{"formula": "SmIr2Si2", "sg": "I4/mmm", "xc": "LDA (VWN)", "magnetization M [μB per atom]": 1.14}
{"formula": "Co1 Cu1 Sn2", "sg": "I-4m2", "xc": "DFT (PBEsol)", "magnetization M [μB per atom]": 0.21}
{"formula": "Mn3 Pb1", "sg": "Fm-3m", "xc": "PBEsol+SOC", "remark": "not the ground state", "magnetization M [μB per atom]": 2.69}
{"formula": "CaCrOTe", "sg": "Pmn21", "xc": "AM05", "magnetization M [μB per atom]": 0.05}
{"formula": "CaFeOS", "sg": "Cmc21", "case": "on the lattice of CaCoOS", "xc": "DFT-LDA", "magnetization M [μB per atom]": 0.00}
{"formula": "AgCoPd2As2", "sg": "P-4m2", "case": "on the lattice of RhCoPd2As2", "xc": "r2SCAN meta-GGA", "magnetization M [μB per atom]": 0.24}
{"formula": "Cr1 In1 O2", "sg": "R-3m", "case": "+1.5% (11-20) biaxial strain, out-of-plane dimension fixed", "xc": "HLE17", "magnetization M [μB per atom]": 0.76}
{"formula": "Se1 Te1 V1", "sg": "C2/m", "xc": "DFT (PBEsol)", "magnetization M [μB per atom]": 0.17}
{"formula": "Na1 O4 P1 V1", "sg": "I-4", "case": "at the lattice parameters of NaBVO4", "xc": "OFR2", "magnetization M [μB per atom]": 0.43}
{"formula": "B2 Bi1 Fe1 O6", "sg": "R-3", "xc": "DFT (PBEsol)", "remark": "not the ground state", "magnetization M [μB per atom]": 0.50}
{"formula": "Ca1 O6 Os1 Ru1", "sg": "P312", "xc": "r2SCAN meta-GGA", "remark": "doubtful", "magnetization M [μB per atom]": 0.00}
{"formula": "Mn2Fe2Ni", "sg": "I4mm", "case": "+0.5% uniaxial strain along [001]", "xc": "r2SCAN meta-GGA", "magnetization M [μB per atom]": 2.81}
{"formula": "Co2 Hf1 In1", "sg": "Immm", "xc": "mBEEF", "magnetization M [μB per atom]": 0.36}
{"formula": "Ga1 Mn1", "sg": "P213", "xc": "r2SCAN+rVV10", "magnetization M [μB per atom]": 1.58}
{"formula": "Mn3 Ti2 Y1", "sg": "P4/mmm", "xc": "DFT (PBEsol)", "magnetization M [μB per atom]": 0.59}
{"formula": "ordered WVS0.5Se3.5", "sg": "P3m1", "case": "at the lattice parameters of W2Mo2SSe7", "xc": "r2SCAN+rVV10", "magnetization M [μB per atom]": 0.16}
{"formula": "Mn1 Pt5", "sg": "P4/mmm", "xc": "DFT (PBEsol)", "remark": "not the ground state", "magnetization M [μB per atom]": 0.57}
{"formula": "Ag1 Er1 S2", "sg": "R-3m", "case": "at the lattice parameters of KErS2", "xc": "r2SCAN meta-GGA", "remark": "doubtful: the cell isn't fully relaxed", "magnetization M [μB per atom]": 0.75}
{"formula": "MnTe", "sg": "Cmc21", "case": "+2.4% biaxial strain in the (100) plane, other dimensions held", "xc": "AM05+U", "magnetization M [μB per atom]": 0.00}
{"formula": "Fe3 Ga2 In1 Nb3 Ni3", "sg": "Imm2", "xc": "DFT-LDA", "magnetization M [μB per atom]": 0.31}
{"formula": "Bi1 Eu2 Na3 S6", "sg": "C2/m", "xc": "DFT (PBEsol)", "magnetization M [μB per atom]": 1.00}
{"formula": "O8 Si2 Ti1 W1", "sg": "Imm2", "xc": "r2SCAN+rVV10", "magnetization M [μB per atom]": 0.17}
{"formula": "Ag2 Mn1 Se4 Zr1", "sg": "Fmm2", "xc": "DFT (PBEsol)", "magnetization M [μB per atom]": 0.00}
{"formula": "Fe4 Ta1 Ti1", "sg": "F-43m", "xc": "r2SCAN+rVV10", "remark": "doubtful", "magnetization M [μB per atom]": 1.18}